{"compound": "B2 IrAl", "system": "tin replacing aluminum, 1 in 16", "method": "WC", "remark": "doubtful", "average DOS within approximately ±0.4 eV of the Fermi level [states/eV per atom]": 0.355}
{"compound": "Al4N3P", "space_group": "No. 156", "system": "sulfur replacing phosphorus, 1 in 4", "method": "PBE+D3", "average DOS within approximately ±0.4 eV of the Fermi level [states/eV per atom]": 0.111}
{"compound": "cubic rhenium trioxide", "method": "MS2", "remark": "doubtful", "average DOS within approximately ±0.4 eV of the Fermi level [states/eV per atom]": 0.279}
{"compound": "ScIrAs", "space_group": "P-62m", "system": "S substituting for As (next to 6 Ir and 3 Sc), 11.1% S", "method": "DFT (r2SCAN)", "average DOS within approximately ±0.4 eV of the Fermi level [states/eV per atom]": 0.373}
{"compound": "face-centered cubic palladium", "method": "DFT (PBEsol)", "remark": "doubtful", "average DOS within approximately ±0.4 eV of the Fermi level [states/eV per atom]": 1.633}
{"compound": "Nb", "space_group": "Im-3m", "system": "Pb substituting for Nb, 1 in 32", "method": "DFT (r2SCAN)", "average DOS within approximately ±0.4 eV of the Fermi level [states/eV per atom]": 1.231}
{"compound": "WVSe4", "space_group": "No. 187", "method": "PBE+D3(BJ)", "average DOS within approximately ±0.4 eV of the Fermi level [states/eV per atom]": 0.293, "spin polarization near E_F [%]": -19.88, "largest atomic spin magnetic moment [μB]": 0.838}
{"compound": "copper(II) oxide", "system": "atomically thin sheet", "method": "PBE+D3(BJ)", "average DOS within approximately ±0.4 eV of the Fermi level [states/eV per atom]": 0.443}
{"compound": "NbWS4", "space_group": "No. 187", "system": "tantalum replacing niobium, 1 in 4", "method": "DFT (PBE)", "average DOS within approximately ±0.4 eV of the Fermi level [states/eV per atom]": 0.349}
{"compound": "Ti2TaRu3", "space_group": "No. 65", "method": "MS2", "remark": "doubtful", "average DOS within approximately ±0.4 eV of the Fermi level [states/eV per atom]": 0.500}
{"compound": "HfN", "space_group": "P63/mmc", "system": "under -3% of biaxial strain in the (0001) plane", "method": "DFT (PBE)", "average DOS within approximately ±0.4 eV of the Fermi level [states/eV per atom]": 0.275}
{"compound": "δ-Pd2Al3", "system": "gold replacing palladium, 1 in 12", "method": "DFT (PBE)", "average DOS within approximately ±0.4 eV of the Fermi level [states/eV per atom]": 0.236}
{"compound": "TiAlO3", "space_group": "R3c", "method": "r2SCAN+rVV10", "average DOS within approximately ±0.4 eV of the Fermi level [states/eV per atom]": 0.477, "spin polarization near E_F [%]": 99.85, "largest atomic spin magnetic moment [μB]": 0.901}
{"compound": "NbMoN2", "space_group": "P3m1", "system": "Se substituting for N (site 2 of 4), 25% Se", "method": "DFT (PBE)", "average DOS within approximately ±0.4 eV of the Fermi level [states/eV per atom]": 0.510}
{"compound": "ScAuGe", "space_group": "No. 186", "system": "neutral vacancy on the gold sublattice, 36-atom cell", "method": "DFT (PBE)", "average DOS within approximately ±0.4 eV of the Fermi level [states/eV per atom]": 0.238}
{"compound": "WMo3N4", "space_group": "No. 187", "system": "neutral antisite molybdenum on the tungsten sublattice, 32-atom cell", "method": "DFT (PBE)", "average DOS within approximately ±0.4 eV of the Fermi level [states/eV per atom]": 0.433}
{"compound": "TiWAl6", "space_group": "C2/m", "system": "neutral Ti-on-Al antisite (next to 8 Al, 2 Ti and 2 W), 24-atom cell", "method": "AM05", "average DOS within approximately ±0.4 eV of the Fermi level [states/eV per atom]": 0.348}
{"compound": "pyrite-type palladium diantimonide", "method": "DFT (PBE)", "average DOS within approximately ±0.4 eV of the Fermi level [states/eV per atom]": 0.374}
{"compound": "WGeSi", "space_group": "No. 107", "system": "antimony replacing silicon, 1 in 9", "method": "DFT (r2SCAN)", "average DOS within approximately ±0.4 eV of the Fermi level [states/eV per atom]": 0.186}
{"compound": "E-phase TiNiSi", "method": "DFT (r2SCAN)", "average DOS within approximately ±0.4 eV of the Fermi level [states/eV per atom]": 0.464}
{"compound": "delta-Al3Ni2", "space_group": "No. 164", "method": "DFT (r2SCAN)", "average DOS within approximately ±0.4 eV of the Fermi level [states/eV per atom]": 0.270}
{"compound": "Cu3NF3", "space_group": "Pm-3m", "method": "WC", "remark": "doubtful: the average over energy may be far from the value at the Fermi level itself, and can even change the other way", "average DOS within approximately ±0.4 eV of the Fermi level [states/eV per atom]": 0.598}
{"compound": "Cr2Tl", "space_group": "I4/mmm", "method": "DFT (PBEsol)", "average DOS within approximately ±0.4 eV of the Fermi level [states/eV per atom]": 0.954}
{"compound": "Ta2Nb2C3", "space_group": "No. 160", "system": "neutral vacancy on the carbon sublattice (next to 6 Ta), 28-atom cell", "method": "DFT (r2SCAN)", "average DOS within approximately ±0.4 eV of the Fermi level [states/eV per atom]": 0.389}
{"compound": "TaMoS2Se2", "space_group": "No. 187", "system": "neutral vacancy on the sulfur sublattice, 24-atom cell", "method": "DFT (PBE)", "average DOS within approximately ±0.4 eV of the Fermi level [states/eV per atom]": 0.254}
{"compound": "TaMoCo6", "space_group": "No. 123", "method": "DFT (PBE)", "average DOS within approximately ±0.4 eV of the Fermi level [states/eV per atom]": 0.908}
{"compound": "TiMo7N8", "space_group": "No. 156", "system": "fluorine replacing nitrogen (site 2 of 4), 1 in 16", "method": "DFT (PBE)", "average DOS within approximately ±0.4 eV of the Fermi level [states/eV per atom]": 0.432}
{"compound": "KNaPbP2", "space_group": "No. 115", "method": "DFT (PBE)", "average DOS within approximately ±0.4 eV of the Fermi level [states/eV per atom]": 0.429}
{"compound": "MoSiAs", "space_group": "No. 129", "system": "germanium replacing silicon, 1 in 8", "method": "DFT (r2SCAN)", "average DOS within approximately ±0.4 eV of the Fermi level [states/eV per atom]": 0.496}
{"compound": "TaNbP2", "space_group": "No. 8", "system": "tellurium replacing phosphorus (site 3 of 6), 1 in 18", "method": "DFT (r2SCAN)", "average DOS within approximately ±0.4 eV of the Fermi level [states/eV per atom]": 0.239}
{"compound": "cobalt", "space_group": "No. 225", "system": "substitutional nickel impurity, 12.5% Ni", "method": "DFT (r2SCAN)", "average DOS within approximately ±0.4 eV of the Fermi level [states/eV per atom]": 0.840, "spin polarization near E_F [%]": -72.13, "net μ_spin per cell [μB]": 13.44, "largest atomic spin magnetic moment [μB]": 1.944}
{"compound": "calcium diazenide", "space_group": "No. 139", "system": "boron replacing nitrogen, 1 in 16", "method": "DFT (r2SCAN)", "average DOS within approximately ±0.4 eV of the Fermi level [states/eV per atom]": 0.442}